Simulation summary

Formula & Symmetry & System & Theory & Remark & Result \\
\hline
C diffusion along the coincidence interface of Rh(111) with TiN(001) & - & matched at 16:11 surface cells, rotated by 4.3°, TiN strained by 2.4% and -0.8% & PBEsol & the same calculation in r2SCAN missed its lab check; an idealized interface & energy difference between substitutional C and the most stable state of C there 1.44 eV; ΔE(C_i) relative to the most stable C state there 0.00 eV \\
GaN (gallium nitride) & - & Mn at the Ga position complexed with the N vacancy, charge 0, spin 5/2, about Cs symmetry, nucleus: Mn with 3 N at 2.06 Å, part of the defect and with the most spin & r2SCAN on HSE06 geometries & not checked against measurements & e²Qq/h (⁵⁵Mn) 56.6 MHz \\
diffusion of the O interstitial or interstitialcy along the (10-13) twin boundary in WC-type TaN & - & - & r2SCAN & not checked against measurements & Em along [1-210] 1.91 eV; Em along [30-3-2] 4.82 eV; minimum migration barrier over directions, relative to the bulk value -2.34 eV; migration barrier in the easiest direction minus the bulk's, plus the segregation energy -5.62 eV \\
a-GaZnO (Ga:Zn = 1:5) & - & O atom (neighbours Zn at 1.93 Å (which has 4 O), Zn at 1.94 Å (4 O), Zn at 1.96 Å (4 O), Zn at 2.06 Å (5 O); 3.55 Å from the defect) at an O vacancy (charge 0; the missing O was bonded to 4 Zn; nearest metals Zn at 1.5 Å, Zn at 1.6 Å, Zn at 2.3 Å, Zn at 2.4 Å and Zn at 3.6 Å), broadened by 1 eV, energy scale aligned to the experimental peak of ZnO & LAK with a full core hole on r2SCAN geometries & not checked against measurements; a learned potential made the glass & O K-edge σ_abs at peak 1 of 4 0.86 Mb; O K-edge XAS peak cross-section (peak 2 of 4) 0.90 Mb; photoabsorption cross-section σ at the 3rd of 4 O K-edge peaks 0.88 Mb; absolute height of the 4th of 4 oxygen K-edge XAS peaks 0.41 Mb \\
RhCl2 adsorbed on Al/Rh-terminated RhAl(110) precovered with 4.9 I per nm² & - & 1.01 nm² cell & RPBE//rev-vdW-DF2 & the same calculation in rev-vdW-DF2 missed its lab check on clean surfaces & energy of formation from Rh(s), HCl(g) and H2(g) 0.38 eV; ΔΔE_ads vs. clean surface (positive = weaker binding) 1.35 eV \\
beta-Ga2O3 & C2/m & S on O's site next to interstitial Ga, charge +3, on the Ga site with 4 O at 1.84 to 1.87 Å and the O site with 3 Ga at 1.84 to 1.94 Å & r2SCAN & such values missed their lab check & O 1s binding energy shift relative to defect-free bulk in the initial-state approximation (single atom 1.5 Å from the defect centre) 0.72 eV; oxygen 1s initial-state core-level shift (CLS) in binding energy with respect to the pristine crystal, for the one atom with the lower value among 2 inequivalent types 2.0 Å from the center of the defect 1.00 eV; initial-state O 1s core-level binding energy shift relative to the pristine crystal for an atom 2.0 Å from the defect center (higher value of 2 inequivalent site types at that distance) 1.70 eV; oxygen 1s initial-state core-level shift (CLS) in binding energy with respect to the pristine crystal, for the one atom with the lower value among 2 inequivalent types 2.1 Å from the center of the defect 0.68 eV; initial-state O 1s core-level binding energy shift relative to the pristine crystal for an atom 2.1 Å from the defect center (higher value of 2 inequivalent site types at that distance) 1.31 eV; O 1s binding energy shift relative to defect-free bulk in the initial-state approximation (single atom 2.5 Å from the defect centre) 1.32 eV \\
GeSe2 in non-crystalline form & - & reaction Ge-Se + HBr → Ge-Br + H-Se of one molecule with one Ge-Se bond, site selected as typical, Ge–Se distance 2.36 Å, first shell of 4 Se for the attacked Ge and 2 Ge for the leaving Se, Ge–Se–Ge = 102° & r2SCAN on r2SCAN+rVV10 geometries & not checked against measurements; a learned potential made the glass & encounter complex energy relative to the infinitely separated molecule and glass 0.94 eV \\
AlAs (F-43m) with Se on 3.12% of the As sites (6.8×10²⁰ cm⁻³) & - & periodic array of neutral dopants, at the undoped r2SCAN lattice, no spin-orbit coupling & r2SCAN & not checked against measurements & calculated Eg (undoped host) 1.807 eV \\
O vacancy with added H and OH near the interface of nitrided SiO2 on the polar faces of 4H-SiC & - & 0.9 Å inside the nitrided a-SiO2 layer from interface 1, the (0001) Si face of 4H-SiC & r2SCAN & one site in one model; a metastable level in HSE06; a lower structure may be missing; its rebonding leaves an atom further out short of a bond; the defect moves or rebonds away from this site; the same calculation in HSE06 missed its lab check & (+2/+1) charge transition level above the VBM of 4H-SiC 1.88 eV \\
monoclinic hafnium oxide & P21/c, no. 14 & Lu at the Hf position complexed with W at the Hf position, most stable geometry for each charge state & DD-r2SCAN & not checked against measurements & relaxation volume for q = +1, EF at the VBM -1.7 Å^3; relaxation volume for q = +1, EF at the CBM -0.4 Å^3; ∂E^f/∂ε_biax, (001) plane, tensile ε > 0, q = +1, EF = VBM 32 meV/%; ∂E_form/∂ε for [100] uniaxial loading with free lateral relaxation, tensile strain positive, charge +1, Fermi energy at the VBM 41 meV/% \\
4H-SiC & P63mc & Si on C's site next to interstitial O, 4H polytype, charge +1, spin 1/2, on the quasi-cubic site of C, about C1 symmetry, nucleus: Si with 1 O at 1.65 Å and 3 C at 1.85 to 1.86 Å, 2.79 Å from the atom with the most spin & HSE06 & this charge is never the stable one; the isotropic part lacks core polarization & eigenvalue of A(²⁹Si) closest to zero -41.1 MHz; ²⁹Si hyperfine parameter A2 (principal values ordered by magnitude) -42.0 MHz; largest-magnitude principal component of A(²⁹Si) -58.1 MHz \\
hydroxylated α-cristobalite SiO2(101) with 4.9 single silanols per nm² & - & reaction O-Ru(C5H5)(CO)2* + H2O → O-Ru(OH)(CO)2* + CpH (co-reactant's ligand exchange; following O-H* + RuCpEt(CO)2 → O-Ru(C5H5)(CO)2* + C2H6; the grafted Ru is bonded to one O of the surface), slab model with a 1.63 nm² lateral cell & ωB97M-V//r2SCAN+rVV10 & r2SCAN+rVV10 missed its lab check on barriers; the path ends above the lowest product, and the step's own rise may be far lower & max(Ej − Ei) over all states i and later states j of the reaction path, including the desorbed state 3.36 eV \\
amorphous 1:1:2 indium-gallium-zinc oxide & - & O atom (neighbours Zn at 1.88 Å (which has 3 O), Zn at 1.93 Å (5 O), Zn at 1.94 Å (4 O); 3.32 Å from the defect) at an O vacancy (charge 0; the missing O was bonded to 2 In and 2 Zn; nearest metals Zn at 1.7 Å, In at 2.0 Å, In at 2.1 Å, Zn at 2.4 Å and In at 3.2 Å) & r2SCAN with half a core hole & such values missed their lab check; a learned potential made the glass & O K-edge NEXAFS onset shift referenced to the same atom without the defect -0.34 eV; shift in the center of gravity of the O K-edge absorption relative to the same atom without the defect 0.24 eV \\
gaseous NbCl5(C2H4)⁺ & - & doublet, rearranged, cation of: pentachloro(ethylene)niobium & ωB97X-D3(BJ) & - & minimum internuclear distance r_min(Nb–Cl) 2.209 Å; minimum internuclear distance r_min(Nb–C) 3.831 Å \\
oxygen-vacancy–fluorine complex near the interface of an amorphous HfO2 film on amorphous SiO2 & - & in the amorphous SiO2, 0.8 Å away from interface 1 & r2SCAN & one site in one model; shallow levels aren't counted & Fermi-level-independent charge state in the band gap of amorphous HfO2 1 e \\
WO3 & P21/c & interstitial Pd & HSE06 & this charge state isn't settled & minimum Pd–O interatomic distance in charge state +4 1.93 Å; minimum Pd–O interatomic distance in charge state +3 1.97 Å; minimum Pd–O interatomic distance in charge state +2 2.00 Å; minimum Pd–O interatomic distance in charge state +1 2.18 Å; minimum Pd–O interatomic distance in charge state -2 2.14 Å \\
Ge(001)-(2×1) with all other surface sites capped by H & - & reaction SiH2Cl2(g) → SiH2Cl* + Cl* (dissociative adsorption; SiH2Cl goes to the Ge atom and Cl to the B atom) at the two atoms of one dimer (bare Ge and bare B), slab model with a 2.56 nm² lateral cell & HSE06-D3(BJ)//r2SCAN+rVV10 with a ωB97M-V cluster correction & r2SCAN+rVV10 missed its lab check on barriers & activation energy with respect to the adsorbed reactant 0.65 eV; transition state energy with respect to the isolated reactants 0.15 eV; overall barrier height, largest energy difference between any state and a later, higher one 0.65 eV \\
tetragonal ordered Ga0.5Al0.5Sb & P-4m2, no. 115 & Ru at the Al position, chemically ordered alloy & r2SCAN+rVV10 & - & net atomic charge of Ru from Bader analysis, defect charge state +1 -0.26 e; net atomic charge of Ru from Bader analysis, defect charge state 0 -0.27 e \\
amorphous 2:1:2 indium-gallium-zinc oxide & - & In atom (bonded to 5 O; to 4 O without the defect; 2.52 Å from the defect) at interstitial H (charge -1; as a hydroxyl; nearest metals Zn at 2.4 Å, In at 2.5 Å, Zn at 2.7 Å, In at 2.9 Å and In at 3.0 Å) & r2SCAN & not checked against measurements; a learned potential made the glass; it may ionize in a larger cell; metals trap two of the electrons, and in HSE06 such forms are almost never as stable as charge +1; without the cell's charged background, about 0.2 eV higher per unit of positive charge; with the core hole its sign may differ & initial-state chemical shift of the In 1s binding energy from its mean in the defect-free film 0.02 eV; initial-state In 1s core-level binding energy shift relative to the same atom in the defect-free structure -0.12 eV \\
Mg substituting for one Ti atom 4.5 Å beneath the Si-terminated (021) surface of C49-TiSi2 & - & axes a < c < b & rev-vdW-DF2 & this method missed its lab check on pure metals; the real surface would probably be partly covered by its own adatoms & reaction energy ΔE for host + Mg(s) → Mg-substituted host + Ti(s) 2.84 eV \\
zinc-blende GaSb & F-43m & Ba on Ga's site & G₀W₀@r2SCAN + r2SCAN+rVV10 relaxation energies & an unsure finite-size correction; not converged with the cell's size; spin-orbit coupling matters here, and is left out; a charge may not be stable; not checked against measurements & donor level (1+/0) above Ev 0.27 eV; acceptor level (0/1-) above Ev 0.33 eV \\
amorphous InGaZnO4 with a surface OH density of 6.9 nm⁻² & - & reaction OH* + HCOOH → O2CH* + H2O (surface group's replacement), simulation box cross-sectional area: 1.16 nm2 & rev-vdW-DF2//r2SCAN+rVV10 & not checked against measurements; no saddle was found; one patch of a glass that a learned potential made; the barrier from the intact adsorbed state is unknown & overall barrier Eb (biggest climb from any state to a downstream state, up to and including desorption) 0.64 eV \\
gaseous Mo(EtCp)2 & - & name: bis(ethylcyclopentadienyl)molybdenum & binary-encounter-Bethe (BEB) theory on G0W0 levels//ωB97X-D3(BJ) & not checked against measurements & total electron-impact ionization cross section at 8 eV 1.09 Å²; total electron-impact ionization cross section at 10 eV 3.15 Å²; total electron-impact ionization cross section at 12 eV 5.49 Å²; total electron-impact ionization cross section at 15 eV 10.7 Å²; total electron-impact ionization cross section at 20 eV 20.1 Å²; total electron-impact ionization cross section at 30 eV 33.1 Å² \\
a shorted capacitor of polar (Pca21) Hf0.5Zr0.5O2 (001) between Cr(110) electrodes & - & 8 cation planes thick, ordered alloy, bcc Cr strained to fit the film, abrupt single-domain model, polarization counted from cubic fluorite, polarized from bottom to top, with one O moved from the film's outermost layer into the electrode at the bottom interface, one per 79 Å², neutral cell, planes counted from the interface that the polarization points away from & r2SCAN+rVV10 & not checked against measurements; the electrode is strained by up to 5.4% & average Bader charge of the cations in cation plane 1 2.38 e; average Bader charge of the cations in cation plane 2 2.66 e; average Bader charge of the cations in cation plane 3 2.67 e; average Bader charge of the cations in cation plane 4 2.67 e; average Bader charge of the cations in cation plane 5 2.67 e; average Bader charge of the cations in cation plane 6 2.67 e \\
the reaction CH2NH* → CH2* + NH* on Co/Si-terminated CoSi2(110) & - & - & r2SCAN+rVV10//rev-vdW-DF2 & the same calculation in rev-vdW-DF2 missed its lab check & Ea from the adsorbed reactant 0.78 eV; ETS − E(gas-phase reactant) -1.38 eV \\
substitutional Y on the Ta site in amorphous Ta40W35Si25 & - & unweighted average over sites & RPBE on r2SCAN geometries & not checked against measurements; a learned potential made the glass; only 2 sites gave a value & site-substitution energy against elemental bulk Y and Ta 1.34 eV \\
RuSi & Pm-3m & Fe on Ru's site, rich limits set by the pure elements or spontaneous vacancies, ignoring other compounds & optB86b-vdW on r2SCAN geometries & not checked against measurements & defect formation energy of dissolved Fe, Ru-rich chemical potentials, bulk Fe reference -0.01 eV; defect formation energy of dissolved Fe, Si-rich chemical potentials, bulk Fe reference -0.61 eV \\
amorphous In-Ga-Zn oxide (In:Ga:Zn = 2:3:1) & - & O atom (neighbours Ga at 1.86 Å (which has 3 O), Ga at 1.90 Å (4 O), In at 2.48 Å (5 O); 3.23 Å from the defect) at an O vacancy holding one H (charge 0; as H on metal; the missing O was bonded to 1 In, 2 Ga and 1 Zn; nearest metals Ga at 1.9 Å, Zn at 2.1 Å, Ga at 2.5 Å, In at 2.7 Å and Ga at 3.3 Å) & HSE06 on r2SCAN geometries & a learned potential made the glass; it may ionize in a larger cell; this form is never the stable one in HSE06 & l = 0 component of the spin population in the atom's PAW augmentation sphere 0.012 electrons; α minus β p-electron population in the atom's PAW sphere 0.064 electrons \\
GaAs (gallium arsenide) & - & Se at the As position complexed with the Ga vacancy, charge -1, spin 1/2, about Cs symmetry, nucleus: As with 4 Ga at 2.45 to 2.47 Å, 4.16 Å from the atom with the most spin, mean of 2 alike & DD-PBE0 on HSE06 geometries & probably depends on the cell's size & Voronoi spin population of the atom 0.022 electrons \\
adsorbate-free wurtzite-type ZnO(10-10) & - & C atom (in C6H18N3Sn; bonded to 3 H and N; one of 6 alike) of the adsorbed product of the step Sn(NMe2)4 → Sn(NMe2)3* + NMe2*, at a coverage of 0.75/nm² & PBEsol ΔSCF on r2SCAN+rVV10 geometries & not checked against measurements; the product may have lower forms & C 1s core-level shift relative to C bonded to 3 H and N in gas-phase Sn(NMe2)4 0.30 eV \\
gaseous BBr3 & - & name: boron tribromide & binary-encounter-Bethe (BEB) theory on G0W0 levels//ωB97X-D3(BJ) & not checked against measurements & kiz (Maxwellian, Te = 2 eV) 3.8e-16 m³/s; kiz (Maxwellian, Te = 3 eV) 3.3e-15 m³/s; kiz (Maxwellian, Te = 5 eV) 2.2e-14 m³/s; kiz (Maxwellian, Te = 10 eV) 1.1e-13 m³/s \\
an extra Ge atom in amorphous La2O3 & - & charge +2, Fermi level at mid-gap, mean over cells' lowest sites & r2SCAN+rVV10 on r2SCAN geometries & not checked against measurements; a learned potential made the glass; the glass settled further in some cells & insertion energy relative to bulk Ge -0.92 eV; E_sol vs. isolated Ge atom -4.98 eV \\